HSE06 predicts that Br_O in ordered Mg₀.₅Zn₀.₅O (space group Pmc2₁) (ordered alloy, 2a site coordinated by 2 Mg and 2 Zn at an average distance of 1.98 Å) has a dNN(Br–Zn) at q = +1 of 2.45 Å and a Δr(Br) from the lattice site, q = +1 of 0.14 Å.